DFT results

| Crystal | Case | Theory | Remark | Zn 2p3/2 core-level shift with respect to the substrate line [eV] | Initial-state part of BE(Zn 2p3/2) − BE(substrate Zn 2p3/2) [eV] | Core-hole screening contribution to the Zn 2p3/2 BE shift relative to the substrate signal [eV] |
|---|---|---|---|---|---|---|
| bare wurtzite ZnO(10-10) | surface Zn atom (bonded to 3 O, and to Cl of the adsorbate; 0.1 Å above the adsorbate-free surface's top heavy atom; one of 3 alike) beside the adsorbed product of the step TiCl3* → TiCl2* + Cl* (earlier: TiCl4 dissociates at its bond to Cl), coverage 0.75 per nm² | r2SCAN ΔSCF on r2SCAN+rVV10 geometries | its lab check passed, but had no case like this; the product may have lower forms | 0.61 | 0.53 | 0.08 |